DFT results

O vacancy with 2 neighboring O replaced by 2 N, near the a-Al2O3/a-InGaZnO4 interface, at a depth of 0.7 Å in amorphous InGaZnO4 from interface 2 by TASK (remark: one site in one model; a metastable level in HSE06; includes a wider rearrangement of the stack; an unsure charge correction; the same calculation in HSE06 missed its lab check) -> transition level above valence band of amorphous InGaZnO4 (+3/+2) 1.43 eV
near-interfacial V_O in an amorphous SiO2/InGaZnO4 bilayer, both layers amorphous, 4.3 Å from interface 2 in a-InGaZnO4, coordinated by 4 Zn by HISS (remark: one site in one model; a metastable level in HSE06; the glass itself may hold the carrier; includes a wider rearrangement of the stack; the same calculation in HSE06 missed its lab check) -> transition level above valence band of amorphous InGaZnO4 (+1/0) 3.00 eV
hydrogen interstitial close to the amorphous HfO2/amorphous InGaZnO4 interface, 5.4 Å from interface 2 in a-InGaZnO4, bonded to 1 O for q = +1 and to 1 O for q = -1 by r²SCAN (remark: one site in one model; a metastable level in HSE06; the glass itself may hold the carrier; the H stays a proton, with its electrons on the stack's own atoms; the same calculation in HSE06 missed its lab check) -> transition level above valence band of amorphous InGaZnO4 (0/-1) 1.50 eV